{"compound": "BaIn2As2", "space_group": "No. 11", "method": "r²SCAN+rVV10", "hole effective mass at 15° from [10−1] [m0]": 0.42, "b-axis hole effective mass [m0]": 0.64, "hole effective mass along [101] [m0]": 1.2}